Calculated properties

Within r2SCAN+U, Ca2YbIn2H2 (I4/mmm) is found to have a total-energy difference between valence configurations (trivalent minus divalent) of 0.63 eV per ion and a volumetric shrinkage −ΔV/V on valence change from 2+ to 3+ of 3.8 %.
Within r2SCAN+U, YbZnAlH (P4/nmm) is found to have a total-energy difference between valence configurations (trivalent minus divalent) of 0.03 eV per ion and a volumetric shrinkage −ΔV/V on valence change from 2+ to 3+ of 9.2 %.
EuCl3 (europium trichloride) (P6_3/m) was studied in r2SCAN+U, where its total-energy difference between valence configurations (trivalent minus divalent) equals -2.05 eV per ion and its volumetric shrinkage −ΔV/V on valence change from 2+ to 3+ equals 12.6 %.